First-principles data

HfZr2In9 [Fmmm]
functional: r2SCAN meta-GGA
mean density of states in a window of roughly ±0.4 eV centred on EF: 0.349 states/eV per atom
frequency of the highest optical mode at Γ in the computed cell: 194.9 cm⁻¹
formation energy referenced to the I4/mmm phases of ZrIn3 and HfIn3: -0.289 meV atom⁻¹

Zn3Al [Pm-3m]
functional: WC+SOC
mean density of states in a window of roughly ±0.4 eV centred on EF: 0.309 states/eV per atom

LaLuZrGa2 [F222]
functional: HSE06 hybrid DFT
mean density of states in a window of roughly ±0.4 eV centred on EF: 0.787 states/eV per atom
formation energy referenced to the I4/mmm phases of LaLu2Ga2 and LaZr2Ga2: 48.73 meV atom⁻¹

V4FeW3 [Im-3m]
functional: HISS
mean density of states in a window of roughly ±0.4 eV centred on EF: 0.378 states/eV per atom
frequency of the highest optical mode at Γ in the computed cell: 337.2 cm⁻¹

Ti3Se2S4 [C2/m]
functional: DFT-LDA
mean density of states in a window of roughly ±0.4 eV centred on EF: 0.314 states/eV per atom
formation energy referenced to the P-3m1 phases of TiSe2 and TiS2: 1.357 meV atom⁻¹
frequency of the highest optical mode at Γ in the computed cell: 378.2 cm⁻¹

Ti7MnGe4 [C2/m], (001) in-plane biaxial strain of +1.6%, no out-of-plane cell relaxation
functional: OFR2
mean density of states in a window of roughly ±0.4 eV centred on EF: 0.744 states/eV per atom

Ta2GaB [Cm]
functional: r2SCAN+D3(BJ)
mean density of states in a window of roughly ±0.4 eV centred on EF: 0.295 states/eV per atom

Ga2GeSb2Te7 [P-3m1]
functional: r2SCAN+rVV10
mean density of states in a window of roughly ±0.4 eV centred on EF: 0.295 states/eV per atom

Pt3Au6ZnHg2 [Cmm2], +2% biaxial strain in the (100) plane
functional: HSEsol
mean density of states in a window of roughly ±0.4 eV centred on EF: 0.253 states/eV per atom
E_strained − E_unstrained: 4.254 meV atom⁻¹
average in-plane normal stress (+ tensile, − compressive): 1.948 GPa

CoRhAs2 [Pmn21]
functional: r2SCAN+rVV10
mean density of states in a window of roughly ±0.4 eV centred on EF: 0.510 states/eV per atom
formation energy referenced to the Pnma phases of RhAs and CoAs: 43.39 meV atom⁻¹

YInSc2Te2 [P4mm]
functional: r2SCAN meta-GGA
mean density of states in a window of roughly ±0.4 eV centred on EF: 0.826 states/eV per atom

Pr2Mn4Si3Ge [Amm2]
functional: HSE06 hybrid DFT
remark: doubtful
mean density of states in a window of roughly ±0.4 eV centred on EF: 0.411 states/eV per atom
spin polarization near EF: -24.87 %
largest local magnetic moment (spin contribution): 3.480 Bohr magnetons

MoRuNi2 [C2/m]
functional: vdW-DF
mean density of states in a window of roughly ±0.4 eV centred on EF: 0.962 states/eV per atom

Nb2Ni [C2/m]
functional: r2SCAN meta-GGA
mean density of states in a window of roughly ±0.4 eV centred on EF: 0.824 states/eV per atom

TaNbCo6Al4 [I4/mmm], -2.25% (001) biaxial strain
functional: AM05
mean density of states in a window of roughly ±0.4 eV centred on EF: 0.555 states/eV per atom

NbVAu2Al2 [C2/m]
functional: r2SCAN+D3(BJ)-ATM
mean density of states in a window of roughly ±0.4 eV centred on EF: 0.576 states/eV per atom
spin polarization near EF: 5.69 %
largest local magnetic moment (spin contribution): 2.249 Bohr magnetons
formation energy referenced to the P63/mmc phases of NbAuAl and VAuAl: -9.054 meV atom⁻¹

Y2SiTe [C2/m]
functional: LDA (VWN)
mean density of states in a window of roughly ±0.4 eV centred on EF: 0.336 states/eV per atom

Rh3Al [P4/mbm]
functional: HSE06 hybrid DFT
mean density of states in a window of roughly ±0.4 eV centred on EF: 0.531 states/eV per atom

HgSnS2 [P4/mmm]
functional: r2SCAN+rVV10
mean density of states in a window of roughly ±0.4 eV centred on EF: 0.211 states/eV per atom
GH: 26.20 GPa
Young's modulus E in the Hill approximation: 69.95 GPa
frequency of the highest optical mode at Γ in the computed cell: 228.3 cm⁻¹
νH: 0.335

Nb4ZrS9Te [P3m1]
functional: HSE06+D3(BJ)
mean density of states in a window of roughly ±0.4 eV centred on EF: 0.406 states/eV per atom
GH: 40.27 GPa
Young's modulus E in the Hill approximation: 97.17 GPa
stiffness matrix element C11: 163.2 GPa
stiffness matrix element C12: 43.03 GPa
stiffness matrix element C13: 14.06 GPa

Sn2Pb3Se6 [C2], lattice fixed to that of Sn2Ge3Se6
functional: HSE03
mean density of states in a window of roughly ±0.4 eV centred on EF: 0.207 states/eV per atom

NiPt3Si8 [Pm-3m]
functional: DFT (PBEsol)
mean density of states in a window of roughly ±0.4 eV centred on EF: 0.338 states/eV per atom
frequency of the highest optical mode at Γ in the computed cell: 409.1 cm⁻¹

ZrTa2Pd3Zn6 [Imm2]
functional: HSE06 hybrid DFT
mean density of states in a window of roughly ±0.4 eV centred on EF: 0.252 states/eV per atom

La3P2Te [Immm]
functional: r2SCAN+SOC
mean density of states in a window of roughly ±0.4 eV centred on EF: 0.345 states/eV per atom